First-principles data

Compound  Symmetry  Case  Functional  Result  measured
BeKSb  P-6m2  -  DFT-LDA  theoretical direct band gap 1.048 eV  -
Cl4Cs2F2Se  I4/mmm  +2.25% uniaxial strain along [110]  HSE06 hybrid DFT  theoretical direct band gap 3.804 eV  -
α-tin(II) sulfide  -  -2.25% biaxial strain in the (001) plane  HSE06 hybrid DFT  theoretical direct band gap 1.586 eV  unstrained SnS (orthorhombic, Pnma): smallest direct gap 1.3 eV (bulk)
Cs4PbSb4Sn3  P3m1  -2.4% biaxial strain in the (10-10) plane, other dimensions held  r²SCAN+rVV10  theoretical direct band gap 0.499 eV  -
cesium hexachloroantimonate(V)  R-3  +1.2% biaxial strain in the (0001) plane  RS-DDH  theoretical direct band gap 4.912 eV  -
ThCdNAs  R-3m  -  HISS  theoretical direct band gap 1.600 eV  -
cubic zinc telluride  -  -  DSH  theoretical direct band gap 2.464 eV  band gap 2.2 eV (sphalerite)
AgTeO  P1  -3% biaxial strain in the (001) plane, other dimensions held  HSE06 hybrid DFT  theoretical direct band gap 1.587 eV  -
potassium azide  R-3m  -  GW (G0W0@HSE06)  theoretical direct band gap 7.652 eV  -
Bi4GeTe7  P-3m1  -2.4% uniaxial strain along [11-20], other dimensions held  DD-r²SCANH  theoretical direct band gap 0.772 eV  unstrained Bi4GeTe7 (P-3m1): band gap 0.21 eV (electrical resistivity)
Ga2HfMgO6  R3  -  MN15  theoretical direct band gap 7.645 eV  -
GeSi2  I-4m2  +1.2% uniaxial strain along [001]  HSE06 hybrid DFT  theoretical direct band gap 1.259 eV  -
AgCuSSe3SiSr  P1  -  HSE06 hybrid DFT  theoretical direct band gap 1.779 eV  -
rock-salt barium telluride  Fm-3m  +3% biaxial strain in the (110) plane, other dimensions held  rev-vdW-DF2  theoretical direct band gap 1.897 eV  -
AlBN2  Pmn21  +1% biaxial strain in the (100) plane  HSE06 hybrid DFT  theoretical direct band gap 6.074 eV  -
K2Na2SSe  P4mm  -  B1WC  theoretical direct band gap 3.203 eV; optical transition energy (median) 6.701 eV  -
ordered In0.5Ga0.5S0.25Te0.75  P3m1  +1.5% biaxial strain in the (0001) plane  HISS  theoretical direct band gap 1.008 eV  -
RbAcSeTe  R3m  on the lattice of KAcSeTe  DFT-LDA  theoretical direct band gap 2.170 eV  -
ScSeF  C2/m  +1.5% biaxial strain in the (001) plane  PBEsol0  theoretical direct band gap 3.371 eV  -
LiSc2NbO6  R3  +4.5% biaxial strain in the (0001) plane  vdW-DF2  theoretical direct band gap 3.633 eV  -
ordered AlP0.75Sb0.25  Amm2  -1.2% uniaxial strain along [100]  TASK  theoretical direct band gap 1.240 eV  -
Al3PSb2  I-4m2  -1% biaxial strain in the (110) plane  DFT (PBEsol)  theoretical direct band gap 0.734 eV  -
pyrite-type stannic oxide  Pa-3  -  r2SCAN meta-GGA  theoretical direct band gap 1.649 eV  SnO2 (P42/mnm): band gap 3.5 eV (n-type electrode)
Cl4La4SSe3  Pm  +2.4% biaxial strain in the (001) plane  HSE06 hybrid DFT  theoretical direct band gap 2.223 eV  -